Calculated properties

crystal & case & theory & remark & ⁶⁷Zn NQCC (C_Q) [MHz] \\
\hline
amorphous InGaZnO4 of low density (5.53 g/cm³) & Zn atom (bonded to 4 O at 1.96 to 2.26 Å), defect-free, quenched sample 4 & HSE06 on r²SCAN geometries & such values missed their lab check; a learned potential made the glass & 30.6 \\